Computed values

Calculations on AlN(0001) covered by MoNi4 with r2SCAN with HSE06 band edges (remark: this method failed its lab check) yield an electron barrier of 2.70 eV and a hole barrier of 2.90 eV.